First-principles data

* trigonal ordered ZnTe0.8S0.2 [P3m1]: r2SCAN+rVV10 net spin moment 0.00 μB/atom